{"compound": "(11-20) trigonal AgAl2Cu3 surface", "space_group": "P3m1", "system": "film 8.2 angstroms in thickness", "method": "optPBE-vdW", "density of states within about 0.2 eV of the Fermi level [states/eV per atom]": 0.326}
{"compound": "(101) tetragonal Ru5Sc4Zr surface", "space_group": "P4/mmm", "system": "film 12.5 angstroms in thickness", "method": "r2SCAN+rVV10", "density of states within about 0.2 eV of the Fermi level [states/eV per atom]": 0.762}
{"compound": "(001) tetragonal Pd2Ta surface", "space_group": "I4/mmm", "system": "film 16.7 angstroms in thickness", "method": "optB88-vdW", "density of states within about 0.2 eV of the Fermi level [states/eV per atom]": 0.634}
{"compound": "VW", "space_group": "Imma", "system": "(001) surface, 4.3 Å film", "method": "DFT (r2SCAN)", "density of states within about 0.2 eV of the Fermi level [states/eV per atom]": 1.342}